{"formula": "Nb5Ir", "sg": "No. 65", "xc": "DFT (r2SCAN)", "interband ε2 at 0.5 eV": 86, "interband ε2 at 0.75 eV": 66, "interband ε2 at 1 eV": 52, "interband ε2 at 1.25 eV": 44, "interband ε2 at 1.5 eV": 40, "interband ε2 at 2 eV": 35}
{"formula": "CaNb3Se6", "sg": "No. 193", "xc": "DFT (r2SCAN)", "interband ε2 at 0.5 eV": 0.07, "interband ε2 at 0.75 eV": 0.00, "interband ε2 at 1 eV": 0.00, "interband ε2 at 1.25 eV": 0.06, "interband ε2 at 1.5 eV": 0.25, "interband ε2 at 2 eV": 6.6}
{"formula": "MgCu2Au8", "sg": "No. 12", "xc": "DFT (r2SCAN)", "interband ε2 at 0.5 eV": 79, "interband ε2 at 0.75 eV": 53, "interband ε2 at 1 eV": 23, "interband ε2 at 1.25 eV": 11, "interband ε2 at 1.5 eV": 6.7, "interband ε2 at 2 eV": 5.9}
{"formula": "Ti2Nb3Mo4", "sg": "No. 164", "xc": "DFT (r2SCAN)", "interband ε2 at 0.5 eV": 144, "interband ε2 at 0.75 eV": 74, "interband ε2 at 1 eV": 40, "interband ε2 at 1.25 eV": 27, "interband ε2 at 1.5 eV": 28, "interband ε2 at 2 eV": 26}